DFT results

Pb₃Ge₇ [R3m]
functional: PET-OMAD-S (machine-learned potential)
minimum optical phonon frequency ω_min at the Γ point (imaginary modes negative): 21.45 cm-1

AlCu [P1̄]
functional: LDA
density of states N(E) averaged over approximately EF ± 0.2 eV: 0.224 states/eV per atom

ordered MoSe₀.₅Te₁.₅ [P2₁/m], +3.38% shear deformation between [001] and [010]
functional: vdW-DF-cx
calculated bandgap: 0.0 eV

Mn₂Ni₃Au₃ [P4̄m2]
functional: LDA (VWN)
largest atomic spin magnetic moment: 3.698 Bohr magnetons